Simulation summary

When a neutral zinc self-interstitial in Zn2CdSe3 (I-4m2) (pure-element reservoirs, 30-atom supercell) is calculated with optB86b-vdW (remark: doubtful: it includes the strain energy of another functional's geometry), the formation enthalpy is 2.14 eV.

We ran PBEsol on W6Ta5Ti (Immm) and found that its V/N is 16.4 A^3/atom.